amorphous InGaZnO4 of low density (5.24 g/cm³), O atom (bonded to 2 Ga and 1 Zn at 1.81 to 1.95 Å), defect-free, quenched sample 8
functional: DFT-r2SCAN
remark: such values missed their lab check; a learned potential made the glass
quadrupole coupling C_Q of ¹⁷O: 3.96 MHz
field-gradient asymmetry η: 0.37